Computed values

compound  case  method  remark  P_ionic from formal oxidation states [μC cm⁻²]
rutile TiO2 with 1 Pb_Ti and 1 V_O per 12-f.u. cell  lowest-energy configuration found, zero stress, space group Pm, axes of the ideal rutile cell with a ≤ b  DFT (LDA)  not checked against measurements; the rutile cell is partly reconstructed; the rutile cell can't hold a distortion that may lower it; the cell is polar, so this may be a frozen ferroelectric's response; undoped rutile TiO2 comes out much too soft; includes local shifts around the defects  16.6
(Ga, Ta) co-doped rutile TiO2 with 2 Ga and 2 Ta on Ti sites in 8 formula units  lowest-energy config. found, stress = 0, SG Cm, ideal rutile axes, a ≤ b  r²SCAN+rVV10  not checked against measurements; functionals disagree on whether it's polar; the cell is polar, so this may be a frozen ferroelectric's response; undoped rutile TiO2 comes out much too soft; includes local shifts around the defects  4.8
Ba-substituted perovskite SrTiO3 (3 Ba on Sr sites per 8 formula units)  single SQS, zero stress, space group Cm, pseudocubic a ≤ b ≤ c  DFT-PBEsol  not checked against measurements; the cell is polar, so this may be a frozen ferroelectric's response; omits the quantum motion that keeps real SrTiO3 non-polar; includes local shifts around the defects  17.6
perovskite SrTiO3 with 1 Ba for Sr in 4 formula units  (110) film at 0% biaxial strain, space group Pm, pseudocubic axes a ≤ b  r²SCAN+rVV10  not checked against measurements; for one orientation of the dopants; the cell is polar, so this may be a frozen ferroelectric's response; omits the quantum motion that keeps real SrTiO3 non-polar; includes local shifts around the defects  14.4
C-substituted perovskite SrTiO3 (1 C on Ti sites per 4 formula units)  stress-free, space group P1, pseudocubic axes a ≤ b ≤ c  DFT (LDA)  not checked against measurements; the cell is polar, so this may be a frozen ferroelectric's response; omits the quantum motion that keeps real SrTiO3 non-polar; includes local shifts around the defects  54.7
La-doped rutile TiO2 with 1 La replacing Ti and 1 interstitial H per 16 formula units  energetically most favorable arrangement found, stress-free (P1), referred to the ideal rutile cell with a ≤ b  r²SCAN+rVV10  not checked against measurements; the rutile cell is partly reconstructed; the rutile cell can't hold a distortion that may lower it; the cell is polar, so this may be a frozen ferroelectric's response; undoped rutile TiO2 comes out much too soft; includes local shifts around the defects  10.4
Hf-substituted perovskite SrTiO3 (3 Hf on Ti sites per 8 formula units)  P1, one SQS, σij = 0, pseudocubic frame with a ≤ b ≤ c  r²SCAN+rVV10  not checked against measurements; the cell is polar, so this may be a frozen ferroelectric's response; omits the quantum motion that keeps real SrTiO3 non-polar; includes local shifts around the defects  11.1
(110) SrO/BaO superlattice in the rock-salt structure  P4mm phase, stress-free 1/1 cation-layer sequence, a ≤ b along the pseudocubic axes  r²SCAN+rVV10  not checked against measurements; functionals disagree on how polar it is; the cell is polar, so this may be a frozen ferroelectric's response  2.2
perovskite SrTiO3 supercell of 8 formula units with 1 Ti replaced by In and 1 H added interstitially  lowest-energy configuration found, zero stress, space group P1, pseudocubic axes with a ≤ b ≤ c  DFT (LDA)  not checked against measurements; the cell is polar, so this may be a frozen ferroelectric's response; omits the quantum motion that keeps real SrTiO3 non-polar; includes local shifts around the defects  13.0
perovskite SrTiO3 with 1 Ga for Ti and 1 F for O in 8 formula units  lowest arrangement found, stress-free, space group Pm, pseudocubic axes a ≤ b ≤ c  DFT-PBEsol  not checked against measurements; the cell is polar, so this may be a frozen ferroelectric's response; its symmetry isn't settled; omits the quantum motion that keeps real SrTiO3 non-polar; includes local shifts around the defects  11.2
perovskite CaTiO3 with 1 Y for Ca and 1 Al for Ti in 8 formula units  one quasi-random cell, stress-free, space group P1, pseudocubic axes a ≤ b ≤ c  DFT (LDA)  not checked against measurements; the cell is polar, so this may be a frozen ferroelectric's response; includes local shifts around the defects  4.6
periodic (001) heterostructure of alternating SrTiO3 and BaZrO3 perovskite layers  1 and 1 cation planes in turn, stress-free, space group Pc, pseudocubic axes a ≤ b  DFT (LDA)  not checked against measurements; the cell is polar, so this may be a frozen ferroelectric's response; omits the quantum motion that keeps real SrTiO3 non-polar  16.0